[DFT (r2SCAN)] W (wolfram) in Im-3m, No. 229, ordered alloy with Sn substituting for 1 of 16 W atoms, neutral W15Sn supercell, space group Pm-3m, uniaxial tension along [100], transverse stresses relaxed: stored elastic energy at 1% elongation = 1.8 meV per atom, stored elastic energy at 2.5% elongation = 11.0 meV per atom, stored elastic energy at 5% elongation = 40.8 meV per atom, stored elastic energy at 7.5% elongation = 84.4 meV per atom, stored elastic energy at 10% elongation = 136.4 meV per atom, stored elastic energy at 12.5% elongation = 192.2 meV per atom
[DFT (r2SCAN)] cubic BAs (boron monoarsenide) in F-43m, No. 216, under uniaxial tension along [210], all other stress components relaxed: stored elastic energy at 1% elongation = 1.3 meV per atom, stored elastic energy at 2.5% elongation = 7.7 meV per atom, stored elastic energy at 5% elongation = 29.5 meV per atom, stored elastic energy at 7.5% elongation = 63.8 meV per atom, stored elastic energy at 10% elongation = 108.8 meV per atom, stored elastic energy at 12.5% elongation = 162.7 meV per atom
[DFT (r2SCAN)] rhombohedral LiNbO3 (lithium metaniobate) in R3c, No. 161, LiNbO3 structure, under uniaxial compressive stress along [0001] (remark: past the first instability in r2SCAN): strain energy at 16% compressive strain = 190.9 meV per atom
[DFT (r2SCAN)] cubic AlAs (aluminium arsenide) in F-43m, No. 216, under uniaxial tension along [221], all other stress components relaxed: stored elastic energy at 15% elongation = 164.5 meV per atom, stored elastic energy at 17.5% elongation = 212.6 meV per atom, stored elastic energy at 20% elongation = 262.4 meV per atom, stored elastic energy at 22.5% elongation = 311.7 meV per atom
[DFT (r2SCAN)] WC in P-6m2, WC-type structure, in biaxial tension in (10-10), equal strains in the plane, free along its normal (remark: past the first instability in r2SCAN): E_strain at 12% biaxial strain = 650.7 meV per atom, E_strain at 14% biaxial strain = 837.4 meV per atom, E_strain at 16% biaxial strain = 1031.2 meV per atom, E_strain at 17% biaxial strain = 1128.3 meV per atom, E_strain at 18% biaxial strain = 1222.4 meV per atom
[DFT (r2SCAN)] TiN (titanium(III) nitride) in Fm-3m, No. 225, ordered alloy with Hf substituting for 1 of 8 Ti atoms, neutral Ti7HfN8 cell of symmetry Fm-3m, in tension along [100], other stresses relaxed: stored elastic energy at 1% elongation = 1.7 meV per atom, stored elastic energy at 2.5% elongation = 9.6 meV per atom, stored elastic energy at 5% elongation = 34.8 meV per atom, stored elastic energy at 7.5% elongation = 71.4 meV per atom, stored elastic energy at 10% elongation = 115.5 meV per atom, stored elastic energy at 12.5% elongation = 163.3 meV per atom
[DFT (r2SCAN)] hexagonal ZnO (zinc monoxide) in P6_3mc, No. 186, wurtzite phase, strained uniaxially along the (10-10) normal, zero transverse strain: stored elastic energy at 16.5% elongation = 185.3 meV per atom, stored elastic energy at 18% elongation = 213.8 meV per atom, stored elastic energy at 21% elongation = 257.6 meV per atom
[DFT (r2SCAN)] MoSi2 in P6222, C40 structure, in tension along [10-10], other stresses relaxed (remark: treated as a metal, though r2SCAN gives it a small gap): stored elastic energy at 1% elongation = 1.6 meV per atom, stored elastic energy at 2.5% elongation = 9.6 meV per atom, stored elastic energy at 5% elongation = 35.0 meV per atom, stored elastic energy at 7.5% elongation = 71.9 meV per atom, stored elastic energy at 10% elongation = 116.7 meV per atom, stored elastic energy at 12.5% elongation = 166.2 meV per atom